First-principles data

Formula & Space group & Functional & Result \\
\hline
BiPtRhIrO6 & P2/m & a learned potential, quasi-harmonic to first order, on a structure that the potential relaxed and DFT didn't & α$_{L}$ (directional avg., 300 K, ML potential) 5.2 ×10⁻⁶ K⁻¹; linear thermal expansivity α averaged over 300–1000 K with a machine-learned force field 6.5 ×10⁻⁶ K⁻¹; average Grüneisen parameter at 300 K from a machine-learning potential 1.31; thermal pressure coefficient at 300 K from a machine-learning potential 3.39 MPa/K \\
Cs$_{2}$F$_{6}$KSc & Fm$\bar{3}$m & a learned potential, quasi-harmonic to first order, on a structure that the potential relaxed and DFT didn't & α$_{L}$ (directional avg., 300 K, ML potential) 26.9 ×10⁻⁶ K⁻¹; average Grüneisen parameter at 300 K from a machine-learning potential 1.61; thermal pressure coefficient at 300 K from a machine-learning potential 3.13 MPa/K; α$_{a}$(300 K) from a machine-learned interatomic potential 26.9 ×10⁻⁶ K⁻¹; linear thermal expansivity parallel to b at T = 300 K (machine-learned force field) 26.9 ×10⁻⁶ K⁻¹; linear thermal expansion coefficient α$_{c}$ at 300 K calculated with a machine learning interatomic potential 26.9 ×10⁻⁶ K⁻¹ \\